Computed values

According to LAK ΔSCF on r2SCAN geometries, a Zn atom (with a share of the trapped electrons; neighbours O at 1.95, 1.99 and 2.03 Å; nearest metal Ga at 2.47 Å; 1.5 Å from the defect) at an O vacancy holding one H (charge -1; as H on metal; the missing O was bonded to 2 Ga and 1 Zn; nearest metals Zn at 1.5 Å, Ga at 1.7 Å, Ga at 2.1 Å, In at 3.3 Å and In at 3.8 Å) in a-InGaZnO₄ (low density, 5.24 g/cc) (remark: not checked against measurements; a learned potential made the glass; metals trap two of the electrons, and in HSE06 such forms are almost never as stable as charge +1; without the cell's charged background, about 0.2 eV higher per unit of positive charge) has a Zn 2p chemical shift in binding energy, referenced to the average of all Zn sites in the defect-free film of -0.50 eV.